Task: estimate the PET-OMat-S (machine-learned potential) result for Pb5C4Ge (I-4m2) (+1% biaxial strain in the (001) plane).
Answer: ΔE vs. the undeformed cell 1.279 meV per atom and average in-plane stress (σ_xx + σ_yy)/2 (tensile > 0) 0.938 GPa

Q: What does MACE-MPA-0 (machine-learned potential) give for Na₂PbHgCl₆ (R3) (-0.75% uniaxial strain along [1-100])?
A: The ΔE vs. the undeformed cell is 0.092 meV per atom and the σ (uniaxial, tension positive) is -0.142 GPa.

Q: What does PET-OMat-S (machine-learned potential) give for delafossite silver indium oxide (R3̄m) (+2.4% uniaxial strain along [1-100])?
A: The ΔE vs. the undeformed cell is 3.203 meV per atom and the σ (uniaxial, tension positive) is 2.778 GPa.

Task: estimate the PET-MAD-S 1.6 (machine-learned potential) result for delta-titanium nitride (+1% biaxial strain in the (001) plane).
Answer: ΔE vs. the undeformed cell 3.494 meV per atom and average in-plane stress (σ_xx + σ_yy)/2 (tensile > 0) 5.730 GPa

Q: What does Stillinger-Weber (force field) give for Cd₃Zn₃S₂Te₄ (Cm) (+1.5% biaxial strain in the (001) plane)?
A: The ΔE vs. the undeformed cell is 4.217 meV per atom and the average in-plane stress (σ_xx + σ_yy)/2 (tensile > 0) is 1.601 GPa.

Q: What does rigid-ion Morse (force field) give for zinc aluminate spinel (Fd3̄m) (-1.5% biaxial strain in the (001) plane)?
A: The ΔE vs. the undeformed cell is 3.138 meV per atom and the average in-plane stress (σ_xx + σ_yy)/2 (tensile > 0) is -3.672 GPa.

Q: What does DFT (r2SCAN) give for α-aluminum (-2.4% uniaxial strain along [111]) (remark: doubtful: the k-mesh, or the interpolation on it, may be too coarse)?
A: The ΔE vs. the undeformed cell is 4.119 meV per atom and the σ (uniaxial, tension positive) is -4.199 GPa.

Task: estimate the PET-OMat-S (machine-learned potential) result for Zr₂CoSi₂ (C2/m) (-3% uniaxial strain along [100], other dimensions held).
Answer: ΔE vs. the undeformed cell 12.83 meV per atom and σ (uniaxial, tension positive) -8.837 GPa

Q: What does SCAN give for zinc-blende indium antimonide (+2.4% uniaxial strain along [110])?
A: The ΔE vs. the undeformed cell is 3.377 meV per atom and the σ (uniaxial, tension positive) is 1.418 GPa.

Q: What does rVV10 give for ZrSe₂I₂ (C2/m) (-1% biaxial strain in the (001) plane)?
A: The ΔE vs. the undeformed cell is 1.364 meV per atom and the average in-plane stress (σ_xx + σ_yy)/2 (tensile > 0) is -0.676 GPa.

Task: estimate the DFT (PBEsol) result for silver aluminate (P6₃/mmc) (+1.5% biaxial strain in the (11-20) plane).
Answer: ΔE vs. the undeformed cell 6.348 meV per atom and average in-plane stress (σ_xx + σ_yy)/2 (tensile > 0) 6.012 GPa

Task: estimate the DFT (r2SCAN) result for Pb₂AlNbO₆ (Fm3̄m) (+3.6% shear strain between [001] and [110]).
Answer: ΔE vs. the undeformed cell 5.632 meV per atom and shear stress 4.151 GPa

Task: estimate the PET-OMat-S (machine-learned potential) result for MgCd₂Be₂Te₅ (I4̄m2) (+2.25% shear strain between [001] and [110]).
Answer: ΔE vs. the undeformed cell 1.024 meV per atom and shear stress 0.486 GPa

Task: estimate the PET-OMat-S (machine-learned potential) result for K3In2Br5 (I4/mmm) (+3.38% shear strain between [110] and [001]).
Answer: ΔE vs. the undeformed cell 0.592 meV per atom and shear stress 0.151 GPa

Q: What does DFT (r2SCAN) give for antifluorite dicalcium silicide (+3% uniaxial strain along [001])?
A: The ΔE vs. the undeformed cell is 7.029 meV per atom and the σ (uniaxial, tension positive) is 2.481 GPa.

Task: estimate the DFT (r2SCAN) result for 2H-SiC (P63mc) (-1.5% biaxial strain in the (11-20) plane).
Answer: ΔE vs. the undeformed cell 8.696 meV per atom and average in-plane stress (σ_xx + σ_yy)/2 (tensile > 0) -9.070 GPa

Q: What does GFN1-xTB (tight binding) give for cubic boron arsenide (-1% uniaxial strain along [001])?
A: The ΔE vs. the undeformed cell is 1.007 meV per atom and the σ (uniaxial, tension positive) is -2.452 GPa.

Q: What does PET-OMat-S (machine-learned potential) give for 2H-YCuO₂ (+3.6% shear strain between [11-20] and [1-100])?
A: The ΔE vs. the undeformed cell is 4.274 meV per atom and the shear stress is 2.323 GPa.

Task: estimate the DFT (PBEsol) result for Ga3NP2 (Imm2) (+0.8% biaxial strain in the (001) plane).
Answer: ΔE vs. the undeformed cell 1.010 meV per atom and average in-plane stress (σ_xx + σ_yy)/2 (tensile > 0) 1.233 GPa

Q: What does SCAN give for ScAlN₂ (P4̄m2) (+2% biaxial strain in the (001) plane, other dimensions held)?
A: The ΔE vs. the undeformed cell is 11.35 meV per atom and the average in-plane stress (σ_xx + σ_yy)/2 (tensile > 0) is 6.883 GPa.

Q: What does WC give for potassium telluride (Fm3̄m) (+4.5% uniaxial strain along [001])?
A: The ΔE vs. the undeformed cell is 5.617 meV per atom and the σ (uniaxial, tension positive) is 0.926 GPa.

Q: What does r²SCAN+D3(BJ) give for ZrSn₂S₃Se₃ (P3m1) (+0.75% uniaxial strain along [11-20])?
A: The ΔE vs. the undeformed cell is 0.485 meV per atom and the σ (uniaxial, tension positive) is 0.843 GPa.

Q: What does PET-OMAD-S (machine-learned potential) give for InBiO₄ (P2/c) (+3% biaxial strain in the (001) plane, other dimensions held)?
A: The ΔE vs. the undeformed cell is 20.61 meV per atom and the average in-plane stress (σ_xx + σ_yy)/2 (tensile > 0) is 7.736 GPa.

Q: What does r²SCAN+SOC give for In₃AlSe₆ (R3) (-1.5% biaxial strain in the (0001) plane)?
A: The ΔE vs. the undeformed cell is 4.878 meV per atom and the average in-plane stress (σ_xx + σ_yy)/2 (tensile > 0) is -2.184 GPa.

Q: What does DFT (r2SCAN) give for SnTaNbO₆ (Cm) (+0.5% biaxial strain in the (001) plane)?
A: The ΔE vs. the undeformed cell is 0.401 meV per atom and the average in-plane stress (σ_xx + σ_yy)/2 (tensile > 0) is 0.879 GPa.

Q: What does PET-MAD-S 1.6 (machine-learned potential) give for Hg₃In₃As₂PSe₃ (Cm) (+1.5% biaxial strain in the (010) plane)?
A: The ΔE vs. the undeformed cell is 4.038 meV per atom and the average in-plane stress (σ_xx + σ_yy)/2 (tensile > 0) is 1.444 GPa.

Task: estimate the r²SCAN+rVV10 result for Sr₂AsCl (R3̄m) (+3% biaxial strain in the (0001) plane).
Answer: ΔE vs. the undeformed cell 11.16 meV per atom and average in-plane stress (σ_xx + σ_yy)/2 (tensile > 0) 1.879 GPa

Q: What does MS1 give for RbKLi₂Se₂ (P4mm) (-1.5% biaxial strain in the (110) plane)?
A: The ΔE vs. the undeformed cell is 2.349 meV per atom and the average in-plane stress (σ_xx + σ_yy)/2 (tensile > 0) is -0.917 GPa.

Q: What does PET-OMAD-S (machine-learned potential) give for Ca₃Al₂Te₆ (R3) (-1% biaxial strain in the (0001) plane)?
A: The ΔE vs. the undeformed cell is 0.676 meV per atom and the average in-plane stress (σ_xx + σ_yy)/2 (tensile > 0) is -0.364 GPa.

Task: estimate the PET-OMat-S (machine-learned potential) result for Al₄C₂SSe (I4̄) (+3.6% shear strain between [100] and [001]).
Answer: ΔE vs. the undeformed cell 5.929 meV per atom and shear stress 3.261 GPa

Q: What does r²SCAN+D4 give for alpha-B (R-3m) (+2.4% biaxial strain in the (0001) plane)?
A: The ΔE vs. the undeformed cell is 13.98 meV per atom and the average in-plane stress (σ_xx + σ_yy)/2 (tensile > 0) is 12.28 GPa.

Q: What does PET-OMat-S (machine-learned potential) give for HfCuSi₂ (P4/nmm) (-1.2% biaxial strain in the (001) plane)?
A: The ΔE vs. the undeformed cell is 3.778 meV per atom and the average in-plane stress (σ_xx + σ_yy)/2 (tensile > 0) is -3.220 GPa.